Calculated properties

ordered Mg0.25Cd0.75S0.5Se0.5 (#160) | PBE0 | calculated energy gap 2.56 eV
ZnTe (P42/mnm) | HSE06 | calculated energy gap 2.24 eV [experiment: ZnTe (cubic, F-43m): band gap 2.26 eV (300 K)]
ZrMo3Se8 (#166) | PBEsol+DMFT | calculated energy gap 0.00 eV
CuAuSn (I4/mmm), +1% biaxial strain in the (001) plane | HSE12s | calculated energy gap 0.00 eV
In4Se3S (P3m1) | LDA | calculated energy gap 0.26 eV
Ba2CdS3 (#62) | HISS | calculated energy gap 3.40 eV
Cd2GeSe4 (#40) | HSE06 | calculated energy gap 0.22 eV
Cu2Cr3SbS8 (#166) | PBEsol+SOC | calculated energy gap 0.00 eV
Mg4TaAg5 (P4/mmm) | HSE06 | calculated energy gap 0.00 eV
In2NBi (#156) | HLE17 | calculated energy gap 0.00 eV
CdPtSn (#216) | AM05 | calculated energy gap 0.00 eV
TiIrCoCu (#216) | PBEsol | calculated energy gap 0.00 eV
W2Au10Zn3Pd (#38) | PBEsol | calculated energy gap 0.00 eV
Pb4H6Cl10Si4 (P-1), -3.6% uniaxial strain along [100], other dimensions held | B3PW91 | calculated energy gap 3.31 eV
Y2SiCrO8 (#82), on the lattice of Y2SiMoO8 | MGGAC | calculated energy gap 1.09 eV
Pd4Mg3Al (P4/mmm), P4/mmm order with 33% unlike pairs | PBEsol | calculated energy gap 0.00 eV
ordered YP0.2As0.8 (#71), +1.6% biaxial strain in the (001) plane | PBEsol | calculated energy gap 0.00 eV
Mo4Rh8Co3Ni (Cm) | BEEF-vdW | calculated energy gap 0.00 eV
W3Ge4 (#139) | rev-vdW-DF2 | calculated energy gap 0.00 eV
Ge2Sn3ZnO6 (P4mm), at 2 GPa | HSE06 | calculated energy gap 0.96 eV
Li2HgSnS2Te2 (#5), +3.6% shear strain between [010] and [001] | PBEsol | calculated energy gap 1.02 eV
CsH5P2O8 (#2), +3% biaxial strain in the (100) plane | HSE06 | calculated energy gap 7.59 eV
SnGeS3, two-dimensional (2D) nanosheet, +2% biaxial strain in its plane | LDA | calculated energy gap 1.92 eV
NaAcPb2S4 (F222) | HSE06 | calculated energy gap 1.70 eV
Ag2Li2TiS4 (I-42m) | PBE0 | calculated energy gap 3.65 eV
Zr4GaSi (#97) | HSE12 | calculated energy gap 0.00 eV
RbIn2TlSe4 (P-6m2) | HSE12s | calculated energy gap 1.41 eV
hexagonal delafossite ScCuO2 | LDA (VWN) | calculated energy gap 2.35 eV [experiment: ScCuO2 (phase not stated): optical gap 3.3 eV]
KHCl2 (#166) | HSE06 | calculated energy gap 6.76 eV
Mg2PdAl (#123) | LDA | calculated energy gap 0.00 eV
HgAl2Po4 (#82), +1% biaxial strain in the (001) plane | GAM | calculated energy gap 0.15 eV
Rb2AuCuTe2 (C2/m) | SCAN | calculated energy gap 1.58 eV